Calculated properties

At the optB88-vdW level, InAl2N3 (I-4m2) (-4.5% biaxial strain in the (001) plane) shows a calculated E_gap of 1.71 eV.
According to GGA-PBEsol, intermetallic CoW2 (Fm-3m, No. 225) has a calculated E_gap of 0.00 eV.